Calculated properties

Calculations on the P_{Si}–Vac_{Si} pair in zincblende GeSi [F-43m] (an ordered alloy, in its lowest form at each charge) with HSE06 (remark: the spin is unsure; not checked against measurements) yield a relaxation volume (charge 0) of -17.4 Å³, a slope of the formation energy with tensile biaxial strain in the (001) plane (charge 0, minimum over orientations) of 37 meV/%, a slope of the formation energy with tensile biaxial strain in the (001) plane (charge 0, maximum over orientations) of 231 meV/%, a slope of the formation energy with tensile strain under uniaxial stress along [110] (charge 0, minimum over orientations) of -16 meV/% and a slope of the formation energy with tensile strain under uniaxial stress along [110] (charge 0, maximum over orientations) of 174 meV/%.
With DD-PBE0 on HSE06 geometries, we obtain for Mg on Si's site next to vanadium (V, which isn't a vacancy) on Si's site in 4H-SiC [P63mc] (4H polytype, charge -2, spin 1/2, on the quasi-cubic site of Si and the quasi-cubic site of Si, about C1 symmetry, nucleus: V with 4 C at 1.85 to 2.01 Å, part of the defect and with the most spin) (remark: transition-metal guests' couplings missed their lab check; the orbital term is left out, and may be large) an isotropic ⁵¹V hyperfine coupling a of -66.8 MHz and an axial ⁵¹V hyperfine coupling b (A∥ = a + 2b) of -88.7 MHz.
Calculations on CH3N(C)CH2CHCH2* → CH3N(C)CH2CCH2* + H* on Ni(111) with optB88-vdW//rev-vdW-DF2 (remark: not checked against measurements) yield a reaction energy (each species adsorbed separately) of 0.20 eV.
Calculations on solid Fe(C8H13O3)3 (C8H13O3 has SMILES CC([O-])=CC(=O)OC(C)(C)C) (molecular crystal, space group P21/c, 4 formula units per primitive cell) with rev-vdW-DF2 (remark: this method missed its lab check on differences between like compounds; this functional's sublimation energies depend on the pseudopotentials) yield a static sublimation energy (no vibrations) of 162.3 kJ/mol, a sublimation enthalpy at 298 K (estimated as the static energy minus 2RT) of 157.3 kJ/mol, an energy to separate the crystal into unrelaxed molecules of 173.9 kJ/mol and an energy change of a free molecule on relaxing from its shape in the crystal of -11.6 kJ/mol.
Calculations on an O atom (neighbours Ga at 1.84 Å (which has 4 O), Ga at 1.85 Å (4 O), Ga at 2.09 Å (4 O); 2.84 Å from the defect) at an O vacancy with one H 2.5 Å away (charge 0; as H on metal; the missing O was bonded to 3 Ga; the metals nearest to the vacant site are Ga at 1.8 Å, Ga at 1.8 Å, Ga at 2.5 Å, Ga at 3.1 Å and Ga at 3.4 Å) in amorphous Ga2O3 with r²SCAN (remark: a learned potential made the glass; this form is never the stable one in HSE06) yield a net s spin on the atom (in its PAW sphere) of 0.010 electrons and a net p spin on the atom (in its PAW sphere) of 0.053 electrons.
With HSE06//r2SCAN+rVV10, we obtain for the removal of one surface atom as H2O(g) on initially bare anatase TiO2(001) surface at an adsorbed HCl coverage of 10.9 nm⁻² (1.28 nm² cell) (remark: not checked against measurements; a rebuilt layer, which a real surface needn't reach; an upper bound; may include the layer's own relaxation; the starting surface has a lower form) a removal energy (at the easiest site found, with any ligands taken from the surface) of 0.53 eV.
Calculations on atomic I adsorbed on Si-terminated MnP-type RhSi(011) (axes b < a < c) precovered with 8.2 I per nm² (1.58 nm² cell) with rev-vdW-DF2 (remark: this method missed its lab check on clean surfaces; the layer rearranges into a higher form than its reference, and a lower one may exist) yield an adsorption energy (negative if bound) of -1.26 eV and a change in adsorption energy from the clean surface (positive if weaker) of 1.31 eV.
Calculations on a near-interface Ge dangling bond with three O back-bonds at GeO2/Ge(001) (3.7 Å into the amorphous GeO2 from interface 2, total charge 0, reaction: Ge-Cl + H2O → Ge-OH + HCl) with r²SCAN (remark: one path at one site in one model; an end point may not be fully relaxed; not checked against measurements) yield a forward barrier of 0.64 eV, a reverse barrier of 0.94 eV and a reaction energy (final less initial state) of -0.30 eV.